[HSE06] Ba/Ta co-doped tetragonal HfO₂ (P42/nmc) with 3.12% Ba and 6.25% Ta on the cation sites, stress-free, Hf₂₉Ta₂BaO₆₄ SQS supercell, one configuration (remark: not checked against measurements; the tetragonal cell is distorted, and is tetragonal only on average): calculated band gap (counting any defect levels) = 5.45 eV
[RPBE + transition-state theory with a kT/h prefactor] threefold-coordinated Ga atom with one dangling bond and three N neighbours, near the interface between SiO₂ and the polar faces of Al₀.₂₅Ga₀.₇₅N, 0.6 Å into the Al0.25Ga0.75N from interface 1, the metal face, (0001), of Al0.25Ga0.75N against SiO2, total charge 0, reaction: among the atoms of Ga-H + H2O, a step that breaks Ga-H and O-H and forms Ga-O and H-H (remark: one path at one site in one model; a more direct path may be much lower; not checked against measurements): log10 of the ZPE-corrected forward rate constant in s⁻¹ at 125 °C = 3.0, log10 of the ZPE-corrected forward rate constant in s⁻¹ at 400 °C = 7.3
[r2SCAN] Cr impurity at the (112̄1) symmetric tilt boundary with [11̄00] tilt axis in hexagonal close-packed Ru, one solute per 0.84 nm² of boundary area (remark: not checked against measurements; the host has moments that may be an artifact): segregation energy to the free surface, referenced to a substitutional solute in bulk Ru, most favourable site on either fracture surface (negative favours segregation) = -0.69 eV
[ωB97X-D3(BJ)] reaction of In(CH₃)₂I with HI to form In(CH₃)I₂ and CH₄ in the gas phase: reaction entropy change ΔS at 298 K and a pressure of 1 bar = -15.3 J/(mol K), ZPE contribution to the enthalpy of reaction = 11.9 kJ mol⁻¹
[RPBE//rev-vdW-DF2] the reaction Ru(acac)2(CO)* → Ru(acac)(CO)* + acac* on Al/Ru-terminated RuAl(110), acac: acetylacetonate (remark: this method puts whole depositions too far uphill): reaction energy at infinite separation of the adsorbed species = -0.52 eV
[transition-state theory on rev-vdW-DF2//r²SCAN+rVV10] Ge(111) surface with all other surface sites capped by H, reaction F* + H* → HF(g) (recombinative desorption) at two neighbouring top atoms (Ge-F and Ge-H), lateral cell area of 1.25 nm² (remark: r2SCAN+rVV10 missed its lab check on barriers; the products lie above the transition state): log10 of the rate constant in s⁻¹ at 300 °C = -0.1, log10 of the rate constant in s⁻¹ at 400 °C = 1.9, log10 of the rate constant in s⁻¹ at 500 °C = 3.3
[PBEsol on rescaled r²SCAN geometries] OsAl (space group Pm3̄m, no. 221), freestanding 0.21-nm-thick (110)-oriented thin film, 1 atom thick, at 300 K, current in the [001] direction (remark: not checked against measurements; the relaxation wasn't fully converged): ballistic electrical conductance per unit width with a rigid -0.2 eV shift of the Fermi level = 4.95 G₀/nm, ballistic electrical conductance per unit width with a rigid -0.1 eV shift of the Fermi level = 4.69 G₀/nm, ballistic electrical conductance per unit width with a rigid +0.1 eV shift of the Fermi level = 4.81 G₀/nm, ballistic electrical conductance per unit width with a rigid +0.2 eV shift of the Fermi level = 4.79 G₀/nm
[PBEsol + non-self-consistent spin-orbit coupling on rescaled r²SCAN geometries] Au (space group Fm-3m), free-standing 1.19 nm thick (111) film, 5 atomic layers, with 6.8 O atoms/nm² adsorbed in an ordered layer on the top face, 300 K, current along [10-1] (remark: not checked against measurements; partly reconstructed from the ideal cut): ballistic electrical conductance per unit width with a rigid -0.2 eV shift of the Fermi level = 9.05 G₀/nm, ballistic electrical conductance per unit width with a rigid -0.1 eV shift of the Fermi level = 8.79 G₀/nm, ballistic electrical conductance per unit width with a rigid +0.1 eV shift of the Fermi level = 8.45 G₀/nm, ballistic electrical conductance per unit width with a rigid +0.2 eV shift of the Fermi level = 8.49 G₀/nm
[r²SCAN+rVV10] amorphous InGaZnO₄ with 6.9×10¹⁴ OH/cm², reaction O-H* + Ta(NMe2)5 → O-Ta(NMe2)4* + HNMe2 (first ligand exchange), lateral cell area of 1.16 nm² (remark: this method missed its lab check on barriers; a barrierless path may exist; crowded by its periodic images; one patch of a glass that a learned potential made; the saddle may be that of another motion): energy barrier measured from an intermediate = 0.29 eV, ΔETS with reactants at infinite separation as reference = -1.67 eV
[transition-state theory on rev-vdW-DF2//r²SCAN+rVV10] bare GaAs(110) slab, etch step CH2F2(g) → CH2F (on 1 As) + F (on 1 Ga) (CH2F2 breaking its C-F bond), 1.35 nm² slab model (remark: not checked against measurements): log10 of the reaction rate per free site in s⁻¹ from the gas phase at 1 Torr and 25 °C = -8.3, log10 of the reaction rate per free site in s⁻¹ from the gas phase at 1 Torr and 250 °C = -4.0, log10 of the reaction rate per free site in s⁻¹ from the gas phase at 1 Torr and 600 °C = -1.5, log10 of the rate constant in s⁻¹ for passage from the adsorbed state through the TS at 25 °C = -1.8, log10 of the rate constant in s⁻¹ for passage from the adsorbed state through the TS at 250 °C = 4.0, log10 of the rate constant in s⁻¹ for passage from the adsorbed state through the TS at 600 °C = 7.2
[HSE06] 4H-SiC (space group P63mc), Ga on Si's site next to interstitial O, 4H polytype, charge 0, spin 1/2, on the quasi-cubic site of Si, about Cs symmetry, nucleus: O with 1 C at 1.35 Å, 1 Si at 1.65 Å and 1 Ga at 2.01 Å, part of the defect, 1.35 Å from the atom with the most spin: oxygen-17 hyperfine interaction tensor eigenvalue closest to zero = -10.2 MHz, ¹⁷O HFC principal value Aii (second largest in magnitude) = -11.6 MHz, principal component of A(¹⁷O) with the largest absolute value = -63.6 MHz, A_iso^core(¹⁷O) = 12.5 MHz
[HSE06] monoclinic zirconium(IV) oxide, pair made of yttrium substituting for zirconium and hydrogen at an interstitial site, charge -1, spin 1/2, about C1 symmetry, nucleus: Zr with 7 O at 2.03 to 2.29 Å, 3.32 Å from the atom with the most spin (remark: hardly checked against measurements for such a metal; this charge is never the stable one; the orbital term is left out, and may be large; the isotropic part lacks core polarization): ⁹¹Zr dipolar hyperfine term T (A∥ = a_iso + 2T) = -1.39 MHz